r²SCAN predicts that AgCd2InS4 in I-42m has a band edge's slope at 300 K (conduction edge at a fixed lattice) of -0.15 meV/K, a band edge's zero point shift (conduction edge at a fixed lattice) of -32 meV and a band edge's shift at 300 K (conduction edge at a fixed lattice) of -63 meV.